cubic ordered K<sub>0.25</sub>Li<sub>0.75</sub>Br (Pm-3m, #221) by DFT-PBE (remark: doubtful: the cell and its end members may not have kept one structure) -> mixing energy relative to LiBr and KBr in the Fm-3m structure 125.1 meV atom⁻¹